Computed values

[RPBE ΔSCF on r²SCAN+rVV10 geometries] uncovered (0001) face of cobalt, Cl atom (bonded to Mo) of intact adsorbed MoO2Cl2, areal coverage of 1.19 per square nanometer (remark: its lab check passed, but had no case like this; partly dissociated, with a bond stretched by over 18%; at best metastable, as a reacted form is lower): Cl 2p3/2 core-electron binding energy (CEBE) from EF on a scale anchored to one measured line = 198.11 eV
[HISS] Si dangling bond back-bonded to three Si atoms near the HfO2/Si(001) interface, 0.6 Å into the Si from interface 1, the upper (001) face of Si against HfO2, total charge +1, reaction: Si-H + H in a bond of the channel → bare Si + H2 (remark: one path at one site in one model; the same calculation in HSE06 missed its lab check): initial-state energy EIS referenced to an isolated neutral DB, H2(g) and a hole at the silicon valence band edge = -0.89 eV, saddle-point energy measured from the separated neutral dangling bond, H2 in vacuum and a hole at the valence band maximum of silicon = 1.97 eV, energy of the final configuration relative to an isolated uncharged dangling bond, H2 in vacuum and a hole at the valence-band maximum of silicon = -0.11 eV
[transition-state theory on ωB97M-V//r²SCAN+rVV10] methylated amorphous SiO2 (a model of SiOCH), with 2.8 Si-CH3 and 1.4 OH per nm², tricarbonyl(1,3-cyclohexadiene)ruthenium adsorbed on a full inhibitor layer of butylphosphonic acid (bound by BuPO3H2 + OH* → PC4H10O3* + H2O; 0.7 per nm²), 1.45 nm² cell, gas at 10 Pa (remark: not checked against measurements; one patch of a glass that a learned potential made; the slab may have a lower form; with estimated vibrations): log10 θeq of the intact molecule at 250 °C, neglecting reactions = -7.7
[transition-state theory on optB88-vdW//r²SCAN+rVV10] bare Ru(0001), reaction [C6H17N2Si]* + Ru(C6H6)(chd) → [C6H17N2Si]Ru(C6H6)* + chd (Ru(C6H6)(chd) = (benzene)(1,3-cyclohexadiene)ruthenium) at a full inhibitor layer of bis(dimethylamino)dimethylsilane (bound by SiMe2(NMe2)2 → SiC6H17N2* + ½ H2; 1.9 per nm²), 1.57 nm² cell, gas at 10 Pa (remark: not checked against measurements; from a constrained structure, not a true saddle; the true top may be higher; with estimated vibrations): log10 of the net rate per site in s⁻¹ at 150 °C, ignoring competing reactions = -23.8, log10 of the net rate per site in s⁻¹ at 250 °C, ignoring competing reactions = -19.3, log10 of the net rate per site in s⁻¹ at 350 °C, ignoring competing reactions = -16.3
[r²SCAN-D4//ωB97X-D3(BJ)] the gas-phase ion-pair formation e⁻ + HfCl(OH)2 → HfCl(OH)⁺ + OH⁻ + e⁻ (remark: not checked against measurements): 0 K thermochemical limit for the reaction = 10.97 eV
[LAK on r²SCAN geometries] amorphous InGaZnO_x (In/Ga/Zn molar ratio 3/1/1), In atom (bonded to 5 O; 3.55 Å from the defect) at interstitial H (charge -1; as H on metal; nearest metals Ga at 1.6 Å, Ga at 2.1 Å, Ga at 3.1 Å, In at 3.2 Å and In at 3.2 Å) (remark: such values missed their lab check, which had only other elements; a learned potential made the glass; usually not the lowest form at this charge): C_Q (e²qQ/h) of ¹¹⁵In = -193 MHz
[DFT-r2SCAN] non-crystalline In-Ga oxide of metal composition In:Ga = 3:1, O atom (bonded to 4 In and 1 Ga at 2.15 to 2.51 Å), no defects, quench #4 (remark: such values missed their lab check; a learned potential made the glass): ¹⁷O quadrupolar coupling constant C_Q = 2.13 MHz, η (EFG) = 0.26
[LDA on r²SCAN+rVV10 geometries] a free-standing (001) film of 6 cation layers cut from polar orthorhombic (Pca21) Hf0.5Zr0.5O2, polar axis c, Hf and Zr in alternate planes, at +1.5% biaxial strain, bare, faces named by its polarization as cut (remark: not checked against measurements; the film left that phase as it relaxed, and what it became depends on the search): (E_slab − N·E_bulk)/(2A), with E_bulk at the same strain as the slab = 1.617 J/m², energy above the unstrained bulk P21/c phase = 547.5 meV per cation, ΔE_vac (P+ surface minus P− surface) = 0.00 eV
[LAK on r²SCAN geometries] InGaZnO4 in the amorphous state, O atom (bonded to 2 In, 1 Ga and 1 Zn; 3.33 Å from the defect) at interstitial H (charge -1; as a hydroxyl; nearest metals Ga at 2.6 Å, Zn at 2.6 Å, Zn at 2.8 Å, In at 2.9 Å and In at 3.1 Å) (remark: such values missed their lab check; a learned potential made the glass; metals trap two of the electrons, and in HSE06 such forms are almost never as stable as charge +1): ¹⁷O quadrupolar coupling constant C_Q = 3.02 MHz
[ωB97M-V//ωB97X-D3(BJ)] addition reaction MoO2Cl2 + H2O → MoO(OH)2Cl2 in the gas phase (remark: not checked against measurements): ΔrH(298 K) = 3.0 kJ/mol, Gibbs free energy change for the reaction at 100 °C and 1 bar = 58.7 kJ/mol, Gibbs free energy change for the reaction at 200 °C and 1 bar = 73.6 kJ/mol, Gibbs free energy change for the reaction at 300 °C and 1 bar = 88.2 kJ/mol, Gibbs free energy change for the reaction at 400 °C and 1 bar = 102.6 kJ/mol
[HSE06 on r²SCAN+rVV10 geometries] rs-Al0.67Sc0.33N doped with 12.5 cat.% Mg and compensated by V_N on 4.17% of the N sites, no applied stress, one SQS realization with cell contents Al26Sc16Mg6N46 (remark: not checked against measurements): VBM position with the wurtzite VBM as zero, anion-aligned = 0.60 eV, CBM relative to wurtzite CBM (aligned at the anions) = 0.25 eV
[a collision-limit estimate on CCSD(T)//PBE0-D3(BJ)] gas-phase reaction HfF4(OMe2) → HfF4 + Me2O (remark: not checked against measurements): upper bound on log10(k∞/s⁻¹) at 200 °C = 7.3, upper bound on log10(k∞/s⁻¹) at 300 °C = 9.0, upper bound on log10(k∞/s⁻¹) at 400 °C = 10.2
[DFT-HSE06] wurtzite Al0.75Sc0.25N doped with Ge (6.25% of cation sites), charge-compensated by cation vacancies (2.08% of cation sites), fully relaxed, single Al32Sc12Ge3N48 SQS, single domain (remark: not checked against measurements): elastic constant C11 = 321 GPa, elastic constant C12 = 142 GPa, elastic constant C13 = 117 GPa, elastic constant C33 = 241 GPa, elastic constant C44 = 100 GPa
[optB88-vdW//rev-vdW-DF2] CH2NH2(ads) → CHNH2(ads) + H(ads) on Ni-terminated δ-Ni2Si(100) (axes b < a < c) (remark: the same calculation in rev-vdW-DF2 missed its lab check): transition-state energy relative to the adsorbed reactant = 0.89 eV
[RPBE//rev-vdW-DF2] Ir(CH2CHCH2)2(ad) + H(ad) → Ir(CH2CHCH2)(ad) + CH3CHCH2(ad) on IrSi(011) (Si termination, b < a < c) (remark: the saddle is only one stage's, and another may be higher; DFT didn't follow the whole path): E_act vs. separately adsorbed reactants = 0.89 eV
[r²SCAN+rVV10] Si(110) with H termination away from the reaction site, reaction Al(CH3)3(g) → Al(CH3)2* + CH3* (dissociative adsorption) at two bonded surface atoms (bare Si and bare Si), 1.25 nm² surface cell (remark: the saddle may be that of another motion): TS distance between the Al and Si atoms that become bonded = 2.67 Å, TS distance between the C and Si atoms that become bonded = 2.97 Å, TS bond length of the Al–C bond that is cleaved = 2.02 Å, lower bound on ν_imag at the transition state = 55 cm^-1
[HSE06 ΔSCF] orthorhombic-phase (100) HfO2 on top of a-SiO2, Hf atom (bonded to 7 O at 2.04 to 2.23 Å; 6.3 Å into the orthorhombic HfO2 from the interface) in a stack (remark: atoms' shifts narrowly missed their lab check; one small model of the interface; the frozen core made Hf's shifts 21% too large in test molecules): Hf 4f core-electron binding-energy shift ΔEb against the site-averaged value inside orthorhombic HfO2 = -0.01 eV
[HSE06 on r²SCAN+rVV10 geometries] tetragonal (P42/nmc) HfO2 with Si on 12.5% of the cation sites, the dopants occupying adjacent cation planes in turn, normal to the c axis of the polar phase, unstrained Hf28Si4O64 supercell (remark: the same calculation in r2SCAN+rVV10 missed its lab check; the tetragonal cell is distorted, and is tetragonal only on average): energy relative to the antipolar Pbca phase = -140.1 meV per formula unit
[PBE0-D3(BJ)//ωB97X-D3(BJ)] gas-phase Si2H6 activation by Pt(PF3)3 through oxidative addition to yield Pt(SiH3)2(PF3)3 (remark: the same calculation in ωB97M-V missed its lab check on activation energies): enthalpy barrier at 298 K with respect to the free reactants on the singlet potential energy surface = 7.4 kJ/mol
[RPBE on r²SCAN geometries] NiAl in Pm-3m, Ga migration by the vacancy mechanism, on Ni's site, paired with a vacancy of Ni, rich limits set by the pure elements or spontaneous vacancies, ignoring other compounds (remark: the same calculation in r2SCAN missed its lab check; an upper bound; diffusion in real samples may be far faster): Q with thermal equilibrium vacancies (Ni-rich limit) = 3.43 eV, Q with thermal equilibrium vacancies (Al-rich limit) = 2.39 eV
[BEEF-vdW on rescaled rev-vdW-DF2 geometries] B_Co defect 4.1 Å beneath the Al/Co-terminated (110) surface of CoAl (remark: the same calculation in rev-vdW-DF2 missed its lab check on pure metals; run without spin, though it may be magnetic): formation energy of substitutional B on the Co site relative to BH3(g) − 3/2 H2(g) and ferromagnetic Co(s) = 2.08 eV
[RPBE on r²SCAN+rVV10 geometries] one Mn atom on a freestanding ML h-BN membrane with a single N-site vacancy (V_N) (remark: the same calculation in r2SCAN+rVV10 missed its lab check): maximum binding energy over all sites, relative to the free atom (positive = bound) = 2.37 eV, relative energy of the deepest site (zero: adatom on pristine sheet) = -2.44 eV
[B2GP-PLYP-D3(BJ)//ωB97X-D3(BJ)] the gas-phase dissociative ionization e⁻ + SiHCl → SiCl⁺ + H + 2 e⁻ (remark: not checked against measurements): 0 K thermochemical limit for the reaction = 10.28 eV
[ωB97M-V//ωB97X-D3(BJ)] gas-phase dipolar dissociation e⁻ + RuBr2(CO) → RuBr2⁻ + CO⁺ + e⁻ (remark: not checked against measurements): 0 K thermochemical limit for the reaction = 12.53 eV
[HISS] water interstitial (H2O or 2 OH) in amorphous In-Ga-Zn oxide of atomic ratio In:Ga:Zn = 5:1:6, at a site beside a void where it rests at charge 0 as two hydroxyls, with O bonded to In at 2.18 Å, In at 2.29 Å, In at 2.34 Å, and O bonded to Zn at 1.98 Å, In at 2.18 Å, Fermi level at the conduction band minimum, against water vapour (remark: a learned potential made the glass; not checked against measurements, and a related check on crystals missed; without dispersion; one site in one model; includes a lasting rearrangement of the glass): defect formation energy, q = 0 = -0.88 eV
[harmonic transition-state theory on RPBE//rev-vdW-DF2] elementary step CF2O* + * → CFO* + F* on Rh(111) (remark: no saddle was found on the path; the reactant is unbound in this method, so this means little): log10(kf/s⁻¹) at 200 °C = 12.9, log10(kf/s⁻¹) at 300 °C = 13.1, log10(kf/s⁻¹) at 400 °C = 13.1
[rev-vdW-DF2//r²SCAN+rVV10] clean (110) facet of Mo, reaction MoOF4 → MoOF4* (between the inhibitors) at a full inhibitor layer of butanethiol (bound by BuSH → C4H9S* + ½ H2; 5.9 per nm²), less one molecule per cell,, 1.54 nm² supercell (remark: not checked against measurements; the adsorbed precursor is ionized, so this holds only at about one per cell; the inhibitors move aside, over an unknown barrier; the top may be a constrained point on the way into the layer): activation barrier relative to the adsorbed state = 0.29 eV
[r²SCAN + Boltzmann transport with a constant mean free path] LuIrSi in Pnma, r2SCAN structure, axes b < a < c (remark: not checked against measurements): transverse orbital magnetoresistance Δρ/ρ at Bλ = 100 T nm (averaged over three axes) = 0.54 %, transverse orbital magnetoresistance Δρ/ρ at Bλ = 1000 T nm (averaged over three axes) = 27 %, orbital Δρ∥/ρ0 averaged over three axes at Bℓ = 100 T·nm = 0.27 %, orbital Δρ∥/ρ0 averaged over three axes at Bℓ = 1000 T·nm = 9.6 %
[r²SCAN + T-matrix and Boltzmann transport] β-Ga2O3 in C2/m, Si on Ga's site, tetrahedral Ga site, charge +1, no free-carrier scattering, 1e20 defects/cm³, axes b < c < a (remark: this method missed its lab check on dopants that give free carriers; the defect's scattering is probably a little low): lattice thermal conductivity κ_lat in the [100] direction at 300 K = 13.0 W m-1 K-1, lattice contribution to the thermal conductivity along [010] at 300 K = 20.0 W m-1 K-1, phonon thermal conductivity normal to the (001) plane at 300 K = 16.7 W m-1 K-1
[HSE06 on r²SCAN geometries] amorphous Ga-Zn oxide (Ga:Zn = 1:2), Zn atom (bonded to 3 O and 1 H; to 4 O without the defect; 1.56 Å from the defect) at an O vacancy holding one H (charge -1; as H on metal; the missing O was bonded to 2 Ga and 1 Zn; nearest metals Zn at 1.6 Å, Ga at 1.8 Å, Zn at 3.0 Å, Ga at 3.2 Å and Zn at 3.3 Å) (remark: such values missed their lab check; a learned potential made the glass; metals trap two of the electrons, and in HSE06 such forms are almost never as stable as charge +1): ⁶⁷Zn quadrupolar coupling constant C_Q = -19.1 MHz
[r²SCAN-D4//ωB97X-D3(BJ)] the gas-phase dissociation Mo(CO)4(CNMe) → Mo(CO)3(CNMe) + CO, CNMe: methyl isocyanide (remark: not checked against measurements): bond dissociation energy at 0 K = 1.73 eV
[HSE06 on r²SCAN geometries] In2O3:La (Ia-3, 6.25% of In sites, [La] = 1.9×10²¹ cm⁻³), ordered neutral dopants, site CN = 6 (O neighbors), undoped-host lattice (r2SCAN), site sym. 2, w/o SOC (remark: this method missed its lab check; another form is close in energy, and other methods may prefer it): computed dopant-induced band-gap change ΔEg between host-derived band edges = 0.289 eV